First-principles data

Task: estimate the rev-vdW-DF2 result for the reaction Hf(CH3O)(MeCp)2(NH2)* → Hf(CH3O)(MeCp)2* + NH2* on Hf/N-terminated HfN(100).
Answer: Hf-N distance in the transition state (breaking bond) 2.98 Å, magnitude of the transition state's imaginary frequency (rigid slab) 182 cm-1, net Bader charge on the adsorbate in the transition state -1.44 e and zero-point correction to the forward barrier -0.09 eV